Simulation summary

formula, space group, theory, result
W-Co-Pt compound W2CoPt, I4/mmm, r²SCAN + SOC, Co orbital moment for magnetization along the c axis 0.020 μ_B
Na5MnI8 (sodium manganese iodide), Cmmm, r²SCAN + SOC, Mn orbital moment for magnetization along the a axis 0.044 μ_B
CrBi2Se4Cl, C2/m, r²SCAN + SOC, Bi orbital magnetic moment (spin quantization axis along [1 0 0.97]) -0.002 μ_B; Cr orbital magnetic moment (spin quantization axis along [1 0 0.97]) -0.009 μ_B; m_orb(Bi) for M ∥ b -0.009 μ_B
Fe-Pd-Pt compound Fe2PdPt8, C2/m, r²SCAN + SOC, Fe orbital magnetic moment (spin quantization axis along [0.32 0 1]) 0.072 μ_B; Pd orbital magnetic moment (spin quantization axis along [0.32 0 1]) -0.001 μ_B; m_orb(Fe) for M ∥ b 0.071 μ_B; m_orb(Pd) for M ∥ b -0.012 μ_B
V2MoCo9, P4/mmm, r²SCAN + SOC, Mo orbital moment for magnetization along the c axis 0.003 μ_B; Mo orbital moment for magnetization along the a axis -0.001 μ_B
ZnV2Te4 (zinc vanadium telluride), I41/amd, r²SCAN + SOC, Te orbital moment for magnetization along the c axis 0.020 μ_B; Te orbital moment for magnetization along the a axis 0.018 μ_B
K2FeF5 (potassium iron fluoride), C2/m, r²SCAN + SOC, m_orb(Fe) for M ∥ b 0.012 μ_B; Fe orbital magnetic moment (spin quantization axis along [1 0 −0.11]) 0.012 μ_B
TiNiSi-type CoMnGe, -, r²SCAN + SOC, m_orb(Mn) for M ∥ b 0.019 μ_B; Mn orbital moment for magnetization along the a axis 0.020 μ_B
Ti2Fe3Si, P63/mmc, r²SCAN + SOC, Ti orbital moment for magnetization along the c axis -0.014 μ_B; Fe orbital moment for magnetization along the c axis 0.042 μ_B; Si orbital moment for magnetization along the c axis 0.000 μ_B; Ti orbital moment for magnetization along the a axis -0.022 μ_B; Fe orbital moment for magnetization along the a axis 0.044 μ_B; Si orbital moment for magnetization along the a axis -0.002 μ_B
Mn2MoGeN, P4/mbm, r²SCAN + SOC, Mn orbital moment for magnetization along the c axis 0.013 μ_B; Mn orbital moment for magnetization along the a axis 0.030 μ_B
ZrNb2Mn9, R-3m, r²SCAN + SOC, Nb orbital magnetic moment (spin quantization axis along [0.50 1 0.05]) -0.005 μ_B; Nb orbital magnetic moment (spin quantization axis along [0.50 1 −0.69]) -0.006 μ_B
Ca2MnPd3Ge4 (calcium manganese palladium germanide), P-4m2, r²SCAN + SOC, Mn orbital moment for magnetization along the c axis 0.009 μ_B; Mn orbital moment for magnetization along the a axis 0.011 μ_B
Sc2FeAl8, P4/mmm, r²SCAN + SOC, Fe orbital moment for magnetization along the c axis 0.036 μ_B; Fe orbital moment for magnetization along the a axis 0.046 μ_B
MnTi3S6 (manganese titanium sulfide), R-3, r²SCAN + SOC, Mn orbital moment for magnetization along the c axis 0.005 μ_B; Mn orbital moment for magnetization along the a axis 0.009 μ_B
La-Ni-Pt compound LaNi3Pt2, Cmmm, r²SCAN + SOC, La orbital moment for magnetization along the c axis -0.009 μ_B; Pt orbital moment for magnetization along the c axis 0.043 μ_B; m_orb(La) for M ∥ b -0.007 μ_B; m_orb(Pt) for M ∥ b 0.047 μ_B
Ti-Mn-Ru compound Ti3Mn2Ru, P4/mmm, r²SCAN + SOC, Mn orbital moment for magnetization along the c axis 0.010 μ_B; Ru orbital moment for magnetization along the c axis 0.011 μ_B; Mn orbital moment for magnetization along the a axis 0.012 μ_B; Ru orbital moment for magnetization along the a axis 0.010 μ_B
Co-Zn-Al compound Co2ZnAl, Fm-3m, r²SCAN + SOC, μ_orb of Co (spins ∥ [1 1 −1]) 0.028 μ_B; μ_orb of Al (spins ∥ [1 1 −1]) -0.003 μ_B; μ_orb of Co (spins ∥ [1 −1 0]) 0.033 μ_B; μ_orb of Al (spins ∥ [1 −1 0]) 0.001 μ_B
Fe-Co-Ir compound FeCoIr2, I-4m2, r²SCAN + SOC, Fe orbital moment for magnetization along the c axis 0.091 μ_B; Fe orbital moment for magnetization along the a axis 0.092 μ_B; Co orbital moment for magnetization along the a axis 0.085 μ_B
Hf2Co2Ag, P4/mbm, r²SCAN + SOC, Hf orbital moment for magnetization along the c axis 0.008 μ_B; μ_orb of Hf (spins ∥ [110]) -0.003 μ_B; μ_orb of Co (spins ∥ [110]) 0.064 μ_B
Ta-Fe-Co-Zn compound TaFeCoZn, F-43m, r²SCAN + SOC, Fe orbital moment for magnetization along the a axis 0.036 μ_B
Fe2BP3O12, P63/m, r²SCAN + SOC, Fe orbital moment for magnetization along the c axis 0.014 μ_B; Fe orbital moment for magnetization along the a axis 0.014 μ_B
Fe-Zn-Ga compound Fe14ZnGa, Cmmm, r²SCAN + SOC, Zn orbital moment for magnetization along the c axis -0.003 μ_B; m_orb(Zn) for M ∥ b -0.002 μ_B
MnCo2AuN (manganese cobalt gold nitride), P4/mmm, r²SCAN + SOC, Mn orbital moment for magnetization along the c axis 0.000 μ_B; Co orbital moment for magnetization along the c axis 0.056 μ_B; Au orbital moment for magnetization along the c axis 0.047 μ_B; Mn orbital moment for magnetization along the a axis 0.007 μ_B; Au orbital moment for magnetization along the a axis 0.051 μ_B
RbLuMnTe3, Cmcm, r²SCAN + SOC, m_orb(Mn) for M ∥ b 0.042 μ_B; Mn orbital moment for magnetization along the a axis 0.041 μ_B